* GaAlAs2 (P-4m2) with Se on 6.25% of the As sites (1.4×10²¹ cm⁻³), ordered alloy, periodic array of neutral dopants, at the undoped r2SCAN lattice, no spin-orbit coupling: HSE06 on r2SCAN geometries (remark: this method missed its lab check; the sampled k-points may miss some valleys) ε_F − ε_v 2.321 eV, shift of the absorption edge to higher energy 0.468 eV, conduction-electron optical mass m_opt 0.364 m_0, unscreened plasma energy ħω_p 2.28 eV